First-principles data

RbHS (space group Cmcm) by AM05 => static dielectric constant 7.2
ReFeB2 (space group Amm2) by PBEsol => volume 8.9 Å^3/atom
Al5 Ir1 (space group I4/mcm, No. 140) by PBEsol => volume 16.5 Å^3/atom
Ir3 Rh3 Ta1 V2 Zn3 (space group Imm2, No. 44) by r²SCAN => calculated band gap 0.00 eV
Ca1 Nb2 Ru3 (space group P4/mmm, No. 123) by LDA (remark: doubtful: it includes the strain energy of another functional's geometry) => formation energy -0.16 eV per atom
Al1 N2 Sc1 (space group P3m1, No. 156) by r²SCAN (remark: without LO-TO splitting) => maximum zone-center phonon frequency (no LO-TO splitting) 690 cm-1
antiperovskite Mg$_{3}$NBi by r²SCAN => unit-cell parameter a 4.387 Å, density ρ 5.818 g/cc, average nearest-neighbour interatomic distance 2.375 Å, distance from bismuth to the closest atom in its first coordination shell 3.102 Å, largest Bi–ligand distance in the first coordination shell 3.102 Å
Pb3 Se2 Te1 (space group P$\bar{3}$m1, No. 164) by TM => formation energy -0.50 eV per atom